Simulation summary

| Formula | Symmetry | Functional | Result |
|---|---|---|---|
| Y5SbSe5 | C2/m | r2SCAN+rVV10 | nearest neighbours (Y–Se) 2.84 Å; nearest neighbours (Y–Sb) 2.91 Å |
| VP | I41md | r2SCAN meta-GGA | nearest neighbours (V–P) 2.38 Å |
| La₂HAsO | I-4m2 | r2SCAN meta-GGA | nearest neighbours (La–H) 2.41 Å; nearest neighbours (La–O) 2.41 Å; nearest neighbours (La–As) 3.29 Å |
| BaZnSnS₄ | Fdd2 | r2SCAN+rVV10 | nearest neighbours (Zn–S) 2.28 Å; nearest neighbours (Sn–S) 2.37 Å; nearest neighbours (Ba–S) 3.23 Å |
| ScHf₃Ni₂ | Pmc2₁ | r2SCAN meta-GGA | nearest neighbours (Hf–Ni) 2.51 Å; nearest neighbours (Sc–Ni) 2.58 Å |
| LaGaBiSb | C2221 | r2SCAN+rVV10 | nearest neighbours (Ga–Ga) 2.59 Å; nearest neighbours (Ga–Sb) 2.77 Å; nearest neighbours (Bi–Bi) 3.14 Å; nearest neighbours (La–Sb) 3.33 Å |
| TiCu₄In | F-43m | r2SCAN meta-GGA | nearest neighbours (Cu–Cu) 2.44 Å; nearest neighbours (Cu–In) 2.87 Å; nearest neighbours (Ti–Cu) 2.87 Å |
| Ba2PdAu7 | P-4m2 | r2SCAN meta-GGA | nearest neighbours (Au–Au) 2.66 Å; nearest neighbours (Pd–Au) 2.77 Å; nearest neighbours (Ba–Au) 3.38 Å |
| K₃Hg₂ | Immm | r2SCAN meta-GGA | nearest neighbours (Hg–Hg) 2.89 Å; nearest neighbours (K–Hg) 3.57 Å |
| SrPd₂Al | P6₃/mmc | r2SCAN meta-GGA | nearest neighbours (Pd–Al) 2.57 Å; nearest neighbours (Sr–Pd) 3.24 Å |
| Na₂CdSnO₄ | P2/m | r2SCAN meta-GGA | nearest neighbours (Sn–O) 2.05 Å; nearest neighbours (Cd–O) 2.29 Å; nearest neighbours (Na–O) 2.36 Å |
| Ba4PdZn3 | Pmm2 | r2SCAN meta-GGA | nearest neighbours (Pd–Zn) 2.65 Å; nearest neighbours (Zn–Zn) 2.68 Å; nearest neighbours (Ba–Pd) 3.24 Å; nearest neighbours (Ba–Zn) 3.33 Å |
| Sr3AcSb2N | Immm | r2SCAN+rVV10 | nearest neighbours (Ac–N) 2.55 Å; nearest neighbours (Sr–N) 2.55 Å; nearest neighbours (Sr–Sb) 3.34 Å |
| Sc12RhIn3 | P4/mmm | r2SCAN meta-GGA | nearest neighbours (Sc–Rh) 2.92 Å; nearest neighbours (Sc–Sc) 2.92 Å; nearest neighbours (Sc–In) 3.19 Å |
| Ag₃TaS₄ | Pmn2₁ | r2SCAN meta-GGA | nearest neighbours (Ta–S) 2.28 Å; nearest neighbours (Ag–S) 2.52 Å |
| V₂MnFeIr₂Al₂ | P-4m2 | r2SCAN meta-GGA | nearest neighbours (Fe–Al) 2.55 Å; nearest neighbours (Ir–Al) 2.55 Å; nearest neighbours (V–Ir) 2.55 Å; nearest neighbours (V–Mn) 2.55 Å |